* rhombohedral ordered K1.5Li1.5P (space group R-3m, rhombohedral): r²SCAN+rVV10 net spin moment 0.00 μB per atom
* rhombohedral lutetium scandate (space group R3c, rhombohedral): DFT-r2SCAN net spin moment 0.00 μB per atom
* tetragonal CoLaPd4 (space group P4/mmm, tetragonal): DFT-PBE volume 17.1 Å3/atom
* monoclinic aluminum orthoborate (space group C2/c, monoclinic): DFT-PBEsol calculated minimum vertical gap between the valence and conduction bands 6.64 eV
* cubic RhSbTa (space group F-43m, cubic): DFT-r2SCAN maximum local magnetic moment 0.49 Bohr magnetons, saturation magnetization 0.16 T, Fermi-level spin polarization magnitude 43 %, FM stabilisation energy against the most favourable competing order 21.9 meV per magnetic atom
* BaGe2 (space group C2): DFT-r2SCAN theoretical density 5.05 g/cc, energy relative to the most stable decomposition products 114 meV atom⁻¹, cohesive energy of the solid 3.78 eV atom⁻¹; vs expt.: BaGe2 (orthorhombic BaSi2 type, Pnma): density = 5.14 g/cm³
* trigonal Hg4OTi2 (space group P-3m1, trigonal): DFT-r2SCAN net spin moment 0.00 μB per atom
* CuAu2TaSe4 (space group P-42m): r²SCAN+D4 theoretical density 7.75 g/cc, energy relative to the most stable decomposition products 56 meV atom⁻¹